Computed values

With transition-state theory on ωB97M-V//r2SCAN+rVV10, we obtain for the reaction O-H* + Ru(C6H6)(chd) → O-Ru(chd)(C6H6·H)* (Ru(C6H6)(chd) = (benzene)(1,3-cyclohexadiene)ruthenium) on amorphous HfO2 surface with an OH density of 6.7 nm⁻² (1.19 nm² supercell, gas pressure 10 Pa) (remark: r2SCAN+rVV10 missed its lab check on sticking probabilities; a lower path may exist; one patch of a glass that a learned potential made; the product can fall back, so it assumes a further step that takes 1 s; with estimated vibrations) a log10 of net reaction events per site per second at 150 °C, disregarding competing reactions of -17.6, a log10 of net reaction events per site per second at 250 °C, disregarding competing reactions of -14.1, a log10 of net reaction events per site per second at 350 °C, disregarding competing reactions of -14.2 and a log10 of net reaction events per site per second at 450 °C, disregarding competing reactions of -14.3. Calculations on the reaction [C5H7O2]* + HfCpCl3 → Cl* + [C5H7O2]Hf(C5H5)Cl2 (HfCpCl3 = trichloro(cyclopentadienyl)hafnium) at a full inhibitor layer of acetylacetone (enol) (bound by Hacac + NH2* → C5H7O2* + NH3; 3.4 per nm²) on amorphous Si3N4 with surface densities of 4.3 NH2 and 4.3 NH per nm² (1.16 nm² supercell, gas pressure 10 Pa) with transition-state theory on rev-vdW-DF2//r2SCAN+rVV10 (remark: not checked against measurements; from a constrained structure, not a true saddle; its edge-sharing tetrahedra may be unusually reactive; one patch of a glass that a learned potential made; the final products' energy is unknown; the slab has a lower form; with estimated vibrations) yield a log10 of net reaction events per site per second at 150 °C, disregarding competing reactions of -44.3, a log10 of net reaction events per site per second at 250 °C, disregarding competing reactions of -36.5 and a log10 of net reaction events per site per second at 350 °C, disregarding competing reactions of -31.3. With transition-state theory on r2SCAN+rVV10, we obtain for the reaction RuCp2 → C10H9Ru* + H* (by C-H scission; RuCp2 = bis(cyclopentadienyl)ruthenium) at a full inhibitor layer of ethanol (bound by EtOH → C2H5O* + ½ H2; 4.7 per nm²), less one molecule per cell, on clean (111) surface of copper (1.48 nm² supercell, gas pressure 10 Pa) (remark: not checked against measurements; an unconfirmed saddle; assumes that the H is carried off; the inhibitors move aside, over an unknown barrier; with estimated vibrations) a log10 of net reaction events per site per second at 150 °C, disregarding competing reactions of -9.9, a log10 of net reaction events per site per second at 250 °C, disregarding competing reactions of -8.0 and a log10 of net reaction events per site per second at 350 °C, disregarding competing reactions of -6.6. Calculations on the reaction O-H* + Ru(dmbd)(CO)3 → O-Ru(CO)3(dmbd·H)* (Ru(dmbd)(CO)3 = tricarbonyl(2,3-dimethylbutadiene)ruthenium) at a full inhibitor layer of trimethoxy(propyl)silane (bound by Si(nPr)(OMe)3 + H* → SiC5H13O2* + CH4O; 2.8 per nm²), less one molecule per cell, on amorphous SiO2 with 4.1 OH per nm² (1.45 nm² cell, gas at 10 Pa) with transition-state theory on HSE06-D3(BJ)//r2SCAN+rVV10 (remark: not checked against measurements; an unconfirmed saddle; one patch of a glass that a learned potential made; the product can fall back, so it assumes a further step that takes 1 s; the slab has a lower form; with estimated vibrations) yield a log10 of net reaction events per site per second at 150 °C, disregarding competing reactions of -21.7, a log10 of net reaction events per site per second at 250 °C, disregarding competing reactions of -20.7 and a log10 of net reaction events per site per second at 350 °C, disregarding competing reactions of -20.0. Calculations on the reaction Hf(NEtMe)4 → C12H31HfN4* + H* (by C-H scission; Hf(NEtMe)4 = tetrakis(ethylmethylamido)hafnium) at a full inhibitor layer of trimethoxy(propyl)silane (bound by Si(nPr)(OMe)3 → SiC5H13O2* + CH2O* + ½ H2; 2.0 per nm²) on clean (110) surface of tungsten (1.48 nm² supercell, gas pressure 10 Pa) with transition-state theory on optB88-vdW//r2SCAN+rVV10 (remark: not checked against measurements; a product has no bond to the surface, and might desorb; an unconfirmed saddle; assumes that the H is carried off; the inhibitors move aside, over an unknown barrier; with estimated vibrations) yield a log10 of net reaction events per site per second at 150 °C, disregarding competing reactions of -8.9, a log10 of net reaction events per site per second at 250 °C, disregarding competing reactions of -8.6 and a log10 of net reaction events per site per second at 350 °C, disregarding competing reactions of -8.4. With transition-state theory on rev-vdW-DF2//r2SCAN+rVV10, we obtain for the reaction [CH3S]* + HfCp(NMe2)3 → NMe2* + [CH3S]Hf(C5H5)(NMe2)2 (HfCp(NMe2)3 = (cyclopentadienyl)tris(dimethylamido)hafnium) at a full inhibitor layer of methanethiol (bound by MeSH → CH3S* + ½ H2; 6.3 per nm²) on clean (0001) surface of ruthenium (1.57 nm² supercell, gas pressure 10 Pa) (remark: not checked against measurements; from a constrained structure, not a true saddle; the final products' energy is unknown; with estimated vibrations) a log10 of net reaction events per site per second at 150 °C, disregarding competing reactions of -39.4, a log10 of net reaction events per site per second at 250 °C, disregarding competing reactions of -33.2 and a log10 of net reaction events per site per second at 350 °C, disregarding competing reactions of -29.0. With transition-state theory on rev-vdW-DF2//r2SCAN+rVV10, we obtain for the reaction O-H* + MoO2Cl2 → O-MoO2Cl* + HCl at a full inhibitor layer of butyltrihydroxysilane (bound by Si(nBu)(OH)3 + OH* → SiC4H11O3* + H2O; 3.6 per nm²) on amorphous Al2O3 surface with an OH density of 7.2 nm⁻² (1.11 nm² supercell, gas pressure 10 Pa) (remark: not checked against measurements; from a constrained structure, not a true saddle; one patch of a glass that a learned potential made; the separated products may be too high; the slab has a lower form; with estimated vibrations) a log10 of net reaction events per site per second at 250 °C, disregarding competing reactions of -6.0, a log10 of net reaction events per site per second at 400 °C, disregarding competing reactions of -4.7 and a log10 of net reaction events per site per second at 550 °C, disregarding competing reactions of -3.8.